Cu₃SrO₄ (space group Pm-3n, cubic), temperature: 300
functional: Boltzmann equation in the hybrid HSE06
HSE06 mean relative line width of the phonon modes at 300 K from the Peierls-Boltzmann equation: 2.00 %

MnBa₂O₃ (space group C2/c, monoclinic), temperature: 300
functional: Boltzmann equation in the hybrid HSE06
HSE06 mean relative line width of the phonon modes at 300 K from the Peierls-Boltzmann equation: 4.50 %
coherence (tunnelling) conductivity normalised to total κL at 300 K (HSE06 + BTE): 23.00 %

CaC2-type BaO₂, temperature: 300
functional: Boltzmann equation in the hybrid HSE06
HSE06 mean relative line width of the phonon modes at 300 K from the Peierls-Boltzmann equation: 28.19 %

double perovskite MoNiBa₂O₆, temperature: 300
functional: Boltzmann equation in the hybrid HSE06
HSE06 mean relative line width of the phonon modes at 300 K from the Peierls-Boltzmann equation: 1.60 %
coherence (tunnelling) conductivity normalised to total κL at 300 K (HSE06 + BTE): 5.00 %

UFeSr₂O₆ (space group P2₁/c, monoclinic), temperature: 300
functional: Boltzmann equation in the hybrid HSE06
HSE06 mean relative line width of the phonon modes at 300 K from the Peierls-Boltzmann equation: 3.61 %
coherence (tunnelling) conductivity normalised to total κL at 300 K (HSE06 + BTE): 17.49 %

double perovskite Ba2MnWO6 (space group Fm-3m), temperature: 300
functional: Boltzmann equation in the hybrid HSE06
HSE06 mean relative line width of the phonon modes at 300 K from the Peierls-Boltzmann equation: 2.47 %
coherence (tunnelling) conductivity normalised to total κL at 300 K (HSE06 + BTE): 8.86 %

NiAu2GeO4 (space group P2/m), temperature: 300
functional: Boltzmann equation in the hybrid HSE06
HSE06 mean relative line width of the phonon modes at 300 K from the Peierls-Boltzmann equation: 1.17 %
coherence (tunnelling) conductivity normalised to total κL at 300 K (HSE06 + BTE): 0.85 %

InAlSe2 (space group I4/mcm), temperature: 300
functional: Boltzmann equation in the hybrid HSE06
HSE06 mean relative line width of the phonon modes at 300 K from the Peierls-Boltzmann equation: 7.54 %
coherence (tunnelling) conductivity normalised to total κL at 300 K (HSE06 + BTE): 10.97 %